Calculated properties

- AB-type thermal ALD of Rh on Rh(100) (A = [RhCl(CO)2]2, B = H2O), doses: 10 Pa for 2 s then 100 Pa for 10 s, with 5 s purges: a mean-field microkinetic model on r2SCAN+rVV10//rev-vdW-DF2 (worse than guessing on published processes) (remark: this model missed its lab check; the model has no sink for the precursor's carbon, so any that stays limits growth; saturation is unsure, as dense layers rebuild the surface; unlimited, CVD-like growth from an endless supply of gas) net per-cycle Rh growth at 400 °C 130 atoms/nm²